First-principles data

Compound  Symmetry  Case  Theory  Largest spin moment on one atom [μB]
CeCuOTe (100) surface  P4/nmm  4.0 Å slab  HSEsol  0.919